1. m-zirconium(IV) oxide, O-site N, at the O site with 3 Zr neighbors (average distance 2.09 Å), spin moment 0 μB in the +3 charge state and 1 μB in the +2 charge state, with the +3 charge state in a metastable structure: DD-r²SCAN (remark: one charge is never the lowest (negative U); a lower electronic state was found) mass-weighted atomic displacement between the relaxed +3 and +2 charge states 2.44 amu^½ Å, largest atom displacement on changing charge state, +3/+2 0.25 Å